Computed values

Task: estimate the CCSD(T)//ωB97X-D3(BJ) result for the gas-phase electron-impact dissociative ionization e + MoOFCl → MoFCl⁺ + O + 2e (remark: not checked against measurements; some of this molecule's thresholds have a large triples correction).
Answer: thermochemical threshold at 0 K 15.56 eV

Task: estimate the ωB97M-V//ωB97X-D3(BJ) result for electron-impact polar dissociation of MnCl gas to Cl⁻ + Mn⁺ (remark: not checked against measurements).
Answer: thermochemical threshold at 0 K 7.31 eV

Task: estimate the PBE0-D3(BJ)//ωB97X-D3(BJ) result for the gas-phase dissociative ionization e⁻ + SnMe3(dmp) → SnMe3 + dmp⁺ (rearranged) + 2 e⁻ (dmp: 3-dimethylaminopropyl) (remark: not checked against measurements).
Answer: thermochemical threshold at 0 K 7.83 eV

Task: estimate the CCSD(T)//ωB97X-D3(BJ) result for the gas-phase dissociative ionization e⁻ + MeSO3H → CH3SO2 + OH⁺ + 2 e⁻ (parent molecule: methanesulfonic acid) (remark: not checked against measurements).
Answer: thermochemical threshold at 0 K 16.72 eV